formula & symmetry & system & theory & result \\
\hline
IrGe2 & No. 58 & - & HSE12s & density of states within about 0.2 eV of the Fermi level 0.280 states/eV per atom; shear modulus (Hill average) 83.56 GPa; Young's modulus (Hill average) 213.9 GPa; Poisson's ratio (Hill average) 0.280; longitudinal speed of sound in a polycrystal 4.967 km/s; transverse speed of sound in a polycrystal 2.747 km/s \\
WPt2Cu & No. 123 & -1.5% equibiaxial strain in (100) & rev-vdW-DF2 & density of states within about 0.2 eV of the Fermi level 0.454 states/eV per atom; mean Fermi velocity 5.404 10⁵ m/s; energy relative to the unstrained cell 9.000 meV/atom; mean in-plane stress, positive in tension -6.693 GPa \\